Calculated properties

Calculations on Si2Cl6 on Si(100)-(2×1) where every dimer carries one NH2 on one atom and one H on the other, the NH2 always on the same side of the row (coverage 0.85 × 10¹⁴ cm⁻², molecular state) with r2SCAN+rVV10 yield a Bader charge on the adsorbate (net, positive for electron loss) of -0.07 e and a VL shift upon adsorption of 1.34 eV. Calculations on the MoO adsorbate on a Mo/Si-terminated (110) slab of tetragonal MoSi2 with rev-vdW-DF2 yield a Bader charge on the adsorbate (net) of -0.50 e, an adsorption-induced work function change at a coverage of one adsorbate per 1.25 nm² of -0.06 eV and a highest-frequency harmonic mode of the adsorbate of 678 cm^-1. With r2SCAN+rVV10, we obtain for SiH4 on the pristine trigonal α-quartz SiO2 (0001) surface closed by siloxane bridges (coverage 0.70 × 10¹⁴ cm⁻², molecular state) a Bader charge on the adsorbate (net, positive for electron loss) of 0.01 e and a VL shift upon adsorption of 0.02 eV. With rev-vdW-DF2, we obtain for CO adsorbed on Mo(110) precovered with 8.9 C per nm² (1.12 nm² cell) (remark: the surface itself rearranges; the layer rearranges into a higher form than its reference, and a lower one may exist; the layer has a lower arrangement that the search missed; may include a further rebuilding of the surface) a Bader charge on the adsorbate (net) of -1.17 e, a change in work function due to adsorption of 0.14 eV and a highest-frequency harmonic mode of the adsorbate of 1167 cm^-1. With rev-vdW-DF2, we obtain for Al(N(CH3)2)I on the Al-terminated Al3Ta(110) surface a Bader charge on the adsorbate (net) of -0.39 e, an adsorption-induced work function change at a coverage of one adsorbate per 1.4 nm² of -0.17 eV and a highest-frequency harmonic mode of the adsorbate of 2975 cm^-1. With rev-vdW-DF2, we obtain for AlI2 on Al/Ni-terminated NiAl(110) (remark: some starts fell apart, so it may be short-lived) a Bader charge on the adsorbate (net) of 0.34 e, an adsorption-induced work function change at a coverage of one adsorbate per 0.94 nm² of 0.19 eV and a highest-frequency harmonic mode of the adsorbate of 341 cm^-1. With r2SCAN+rVV10, we obtain for WF6 adsorbed on hydroxylated wurtzite ZnO(0001), with 5.6 bridging OH per nm² (coverage 0.92 per nm², intact) (remark: the slab has an unscreened polarization field; a bond of the surface opens) a Bader charge on the adsorbate (net, positive for electron loss) of -0.67 e and a VL shift upon adsorption of 2.64 eV. Calculations on AlH(N(CH3)3) adsorbate on the Al/Co-terminated (110) surface of CoAl with rev-vdW-DF2 yield a Bader charge on the adsorbate (net) of 0.95 e, an adsorption-induced work function change at a coverage of one adsorbate per 0.91 nm² of -2.52 eV and a highest-frequency harmonic mode of the adsorbate of 3042 cm^-1. Calculations on H2O adsorbed on AlN(0001), with OH on three in four of the top Al atoms and H2O on the rest (coverage 1.00 × 10¹⁴ cm⁻², molecular state) with r2SCAN+rVV10 (remark: the slab has an unscreened polarization field; the surface is metastable, as it has a lower form) yield a Bader charge on the adsorbate (net, positive for electron loss) of 0.05 e and a VL shift upon adsorption of 0.15 eV. With r2SCAN+rVV10, we obtain for TiF4 adsorbed on bare Rh(111) (coverage 1.01 per nm², intact) a Bader charge on the adsorbate (net, positive for electron loss) of -0.49 e and an adsorbate-induced work function change of 0.59 eV. Calculations on Mo(C6H6)2 adsorbed on the clean Cu2O(111) surface (coverage 0.81 × 10¹⁴ cm⁻², molecular state) with r2SCAN+rVV10 (remark: at best metastable, as a reacted form is lower in r2SCAN+rVV10) yield a Bader charge on the adsorbate (net, positive for electron loss) of 0.08 e and a VL shift upon adsorption of -1.11 eV. With r2SCAN+rVV10, we obtain for MoO2Cl2 adsorbed on the clean GaAs(110) surface (coverage 0.74 × 10¹⁴ cm⁻², molecular state) a Bader charge on the adsorbate (net, positive for electron loss) of -0.52 e and a VL shift upon adsorption of 0.39 eV. With r2SCAN+rVV10, we obtain for Si2Cl6 on the 0.5 ML threefold-O (2×1) precovered W(110) surface (coverage 0.88 × 10¹⁴ cm⁻², molecular state) (remark: at best metastable, as a reacted form is lower in r2SCAN+rVV10) a Bader charge on the adsorbate (net, positive for electron loss) of -0.02 e and an adsorbate-induced work function change of -0.28 eV. Calculations on CHCH(O)CHC on Ir(111) with rev-vdW-DF2 yield a Bader charge on the adsorbate (net) of -0.88 e, an adsorption-induced work function change at a coverage of one adsorbate per 1.03 nm² of -0.56 eV and a highest-frequency harmonic mode of the adsorbate of 3061 cm^-1. Calculations on CHCCHCC adsorbed on Al/Ir-terminated IrAl(110) with rev-vdW-DF2 yield a Bader charge on the adsorbate (net) of -1.43 e, an adsorption-induced work function change at a coverage of one adsorbate per 1.02 nm² of -0.57 eV and a highest-frequency harmonic mode of the adsorbate of 3041 cm^-1. With r2SCAN+rVV10, we obtain for SOCl2 adsorbed on the clean TiN(100) surface (coverage 0.86 × 10¹⁴ cm⁻², molecular state) (remark: partly dissociated, with a bond stretched by over 18%; at best metastable, as a reacted form is lower in r2SCAN+rVV10) a Bader charge on the adsorbate (net, positive for electron loss) of -1.42 e and an adsorbate-induced work function change of 1.48 eV. Calculations on SiH(NMe2)3 adsorbed on fluorinated monoclinic HfO2(001), with 7.6 bridging F per nm² (coverage 0.95 × 10¹⁴ cm⁻², molecular state) with r2SCAN+rVV10 (remark: partly dissociated, with a bond stretched by over 18%; one of several forms of this termination; the surface is metastable, as it has a lower form) yield a Bader charge on the adsorbate (net, positive for electron loss) of 0.34 e and a VL shift upon adsorption of -0.91 eV. With r2SCAN+rVV10, we obtain for TiCl4 adsorbate on the clean (111) surface of palladium (coverage 0.95 × 10¹⁴ cm⁻², molecular state) a Bader charge on the adsorbate (net, positive for electron loss) of -0.32 e and an adsorbate-induced work function change of 0.14 eV. Calculations on Ti(cyclo[CCHCHCHCH]) adsorbed on Si/Ti-terminated C54-TiSi2(131) (axes a < b < c) with rev-vdW-DF2 yield a Bader charge on the adsorbate (net) of -0.33 e, an adsorption-induced work function change at a coverage of one adsorbate per 1.11 nm² of -0.50 eV and a highest-frequency harmonic mode of the adsorbate of 3133 cm^-1. Calculations on Ni(CH3CH(CH3)NCHCNCH(CH3)CH3) adsorbed on Si-terminated NiSi2(111) with rev-vdW-DF2 yield a Bader charge on the adsorbate (net) of -1.24 e, an adsorption-induced work function change at a coverage of one adsorbate per 1.54 nm² of -0.89 eV and a highest-frequency harmonic mode of the adsorbate of 3029 cm^-1. With rev-vdW-DF2, we obtain for adsorbed OSiO on Si-terminated CoSi2(111) a Bader charge on the adsorbate (net) of -1.38 e, an adsorption-induced work function change at a coverage of one adsorbate per 1.12 nm² of 0.14 eV and a highest-frequency harmonic mode of the adsorbate of 848 cm^-1. Calculations on Ru(Me-amd)(CO)2 adsorbed on Ru(10-15) (Me-amd: N,N'-dimethylacetamidinate) with rev-vdW-DF2 yield a Bader charge on the adsorbate (net) of -0.95 e, an adsorption-induced work function change at a coverage of one adsorbate per 1.69 nm² of -0.50 eV and a highest-frequency harmonic mode of the adsorbate of 3060 cm^-1. Calculations on SiH(CH3)2 on Ni(111) with rev-vdW-DF2 yield a Bader charge on the adsorbate (net) of 0.29 e, an adsorption-induced work function change at a coverage of one adsorbate per 0.85 nm² of -0.71 eV and a highest-frequency harmonic mode of the adsorbate of 3002 cm^-1. With r2SCAN+rVV10, we obtain for NH2 adsorbate on the clean (110) face of rutile-structured TiO2 (coverage 0.87 × 10¹⁴ cm⁻², molecular state) a Bader charge on the adsorbate (net, positive for electron loss) of 0.06 e, a VL shift upon adsorption of -0.73 eV and an absolute Hirshfeld spin moment of the adsorbate of 0.91 μB.